Calculated properties

According to RPBE on rescaled r2SCAN geometries (VASP), P on Al's site at the intrinsic stacking fault on (111) in Al in Fm-3m (relative to its site in the bulk) (remark: not checked against measurements) has an E_seg (hexagonal stacking, 1.2 Å from the fault midplane) of -0.088 eV and an E_seg (cubic stacking, 3.5 Å from the fault midplane) of -0.030 eV.
According to r2SCAN meta-GGA, an O vacancy in a stack of amorphous HfO2 between W(110) electrodes (1.3 Å from the electrode's outer plane at interface 2, at a site bonded to 1 Hf + 3 W, 8.8×10¹³ per cm²) (remark: one site in one model; only its sign was checked against measurements) has an electron barrier shift (positive for an increase in effective work function) of 0.03 eV.
According to HSE06 hybrid DFT, interstitial H next to C at the O position in HfZrO4 in Pc, monoclinic (polar orthorhombic phase, Hf and Zr in alternate (001) planes, charge 0, spin 1/2, on the O site with 2 Hf and 1 Zr at a mean 2.11 Å, about C1 symmetry, nucleus: O with 2 Hf at 2.05 to 2.16 Å and 1 Zr at 2.15 Å, 2.83 Å from the atom with the most spin) (remark: this charge is never the stable one) has an isotropic hyperfine interaction with the oxygen-17 nucleus of -5.28 MHz, an anisotropic part b of the ¹⁷O hyperfine interaction (A∥ = a_iso + 2b) of -3.20 MHz, a ¹⁷O quadrupole coupling constant of 1.68 MHz, a η_Q of 0.32, a N↑ − N↓ in the atom's Voronoi cell of 0.021 electrons and a s contribution to the site's PAW-sphere spin magnetisation of 0.001 electrons.
According to detailed balance with unit sticking on rev-vdW-DF2, CH3Br adsorbed on Si-terminated hexagonal MoSi2(10-11) (remark: this method missed its lab check on binding energies) has a base-10 logarithm of the desorption rate constant in s⁻¹ at 200 °C of 10.7, a base-10 logarithm of the desorption rate constant in s⁻¹ at 300 °C of 11.3 and a base-10 logarithm of the desorption rate constant in s⁻¹ at 400 °C of 11.7.
According to r2SCAN+rVV10, restructured clean β-Ga2O3(010) after a surface uptake of 2.9 HF nm⁻² (1.37 nm² cell) (remark: a rebuilt layer, which a real surface needn't reach; from a provisional projection) has a mean ICOHP per H-O bond, added H with 1 O neighbors of -8.99 eV and a mean hydrogen–oxygen bond order (ICOBI) for added hydrogen bound to 1 O of 0.75.
According to rev-vdW-DF2, an ordered monolayer of the carboxylic acid C13H26O2 (R-COOH → RCOO* + ½ H2, R = dodecyl) on clean Co(0001) (5.44 molecules per nm², 2 per cell) (remark: this kind of calculation missed its lab check; such tilts were far too large) has an average tail tilt angle from the surface normal of 24 degrees.
At the rev-vdW-DF2 level, the reaction CH3C(CH)C(CH2)CH3* + O* → CH3C(C)C(CH2)CH3* + OH* on Ru(10-15) shows a C–H distance in the transition state, breaking bond of 1.36 Å, a d_TS(H-O), forming bond of 1.33 Å, a modulus of the imaginary harmonic frequency of the transition structure on a rigid slab of 1458 1/cm, a Q_ads^TS (Bader, net) of -1.34 e and a change in forward activation energy on including zero-point energy of -0.11 eV.
According to ωB97M-V//ωB97X-D3(BJ), the gas-phase fragmentation reaction [Ru(C2H4)(CO)2]⁺ → [CO]⁺ + Ru(C2H4)(CO) (remark: not checked against measurements; unsure, as CCSD(T) disagrees; a ground state's spin is unsure) has a ΔE of dissociation at 0 K of 8.98 eV.
At the HSE06-D3//r2SCAN+rVV10 level, AlCl3 adsorption on clean Ia-3 Y2O3(111) (coverage 0.52 per nm², intact) (remark: not checked against measurements; at best metastable, as a reacted form is lower in r2SCAN+rVV10) shows an energy of adsorption from half an isolated Al2Cl6 molecule of -3.63 eV.
At the DFT (PBEsol) level, the band of the rock of CH3 bonded to Si (the highest in wavenumber of 4 such; one mode per cell) at the reacting site after the step O-H* + SiMe3Cl → O-SiMe2Cl* + CH4 on OH-terminated α-cristobalite SiO2(101) with 4.9 single Si-OH groups per nm² (1.6 nm² cell) (remark: not checked against measurements; the product may have lower forms; rough, from few k-points) shows an IR intensity per cell summed over both in-plane directions of 41 km/mol.
At the rev-vdW-DF2 level, an ordered monolayer of the sulfonic acid C8H18O3S (R-SO3H → RSO3* + H*, R = octyl, H* on a surface anion) on bare monoclinic HfO2(001) (2.53 molecules per nm², 2 per cell) (remark: includes a rearrangement of the surface) shows a number of tail bonds in the gauche conformation of 0 per cell, a mean number of surface anchoring bonds of 2 per molecule and an average distance from the adsorbate's O to the surface Hf atoms it is bonded to of 2.20 Å.
At the HSE06 on r2SCAN+rVV10 geometries level, Lu-doped rocksalt Ga0.75Sc0.25N with 4.17% of the cation sites substituted (stress-free, one quasi-random Ga34Sc12Lu2N48 cell) (remark: this method missed its lab check) shows a theoretical band gap (counting any defect levels) of 2.56 eV.
According to B3LYP-D4/C-PCM with 12 explicit outer waters, aqueous [Cu(C3H4N2)2]⁺ (linear, singlet, ligand bound by 2 ring N, protonated at ring N ×2; ligand, in any protonation state: imidazole) has a Cu–N(ligand ring) bond length (mean) of 1.889 Å, a number of hydrogen bonds donated to outer-sphere water molecules of 2 and a number of HOH···solute hydrogen bonds from the outer waters of 0.00.
According to RPBE + a Boltzmann size-effect model, hcp Re (averaged over orientations, single crystal with fully diffuse surfaces) (remark: not checked against measurements; the lattice has imaginary phonons at 295 K in one or more functionals) has a resistivity of a 5 nm wide square wire at 295 K of 28.2 μΩ cm, a resistivity of a 10 nm wide square wire at 295 K of 21.5 μΩ cm, a resistivity of a 20 nm wide square wire at 295 K of 18.1 μΩ cm and a resistivity of a 50 nm wide square wire at 295 K of 16.2 μΩ cm.
According to HSE06-D3//r2SCAN+rVV10, Ta(NtBu)(NEt2)3 adsorbed on β-Si3N4(0001) with 6.0 F and 6.0 NH per nm² (coverage 0.67 per nm², intact) (remark: not checked against measurements) has an E_ad (negative values indicate attraction to the surface) of -1.00 eV.
According to DFT (PBEsol), the S adatom on the (111) surface of Ag in Fm-3m, cubic (unreconstructed, with the B step (close-packed, with a triangular microfacet), on the vicinal (332) surface with terraces 13.2 Å wide, one S per 8.6 Å of step, with S in the terrace's middle, in an hcp hollow, bonded to 3 Ag of the terrace) (remark: converged only to about 0.04 eV) has a work function change relative to the clean surface of 0.26 eV.